TM run on CaGa3Pd2 in P6/mmm finished: density of states within about 0.2 eV of the Fermi energy = 0.473 states/eV per atom
PBEsol run on AlBInSb3 in Cm finished: lowest zone-centre optic mode frequency (negative when imaginary) = 41.33 cm^-1